Simulation summary

Y2YbO4Cl in P4/mmm
functional: DFT (r2SCAN)
net spin moment: 0.00 Bohr magnetons per atom

YGe3 (yttrium germanide) in Cmmm
functional: DFT (r2SCAN)
net spin moment: 0.00 Bohr magnetons per atom

NaGdSe2 (sodium gadolinium selenide) in R-3m
functional: DFT (PBE)
net spin moment: 0.00 Bohr magnetons per atom

ScVGe (scandium vanadium germanide) in I4/mmm
functional: DFT (r2SCAN)
net spin moment: 0.00 Bohr magnetons per atom

Ba3GeCl2 in Pnma
functional: HSEsol
net spin moment: 0.00 Bohr magnetons per atom

CrKP2S7 in C2
functional: DFT (PBE)
net spin moment: 0.00 Bohr magnetons per atom

Mn2NbMoO6 (manganese niobium molybdenum oxide) in R3
functional: r2SCAN+U
net spin moment: 0.70 Bohr magnetons per atom

NiCo2O5B in P2/m
functional: DFT (r2SCAN)
net spin moment: 0.11 Bohr magnetons per atom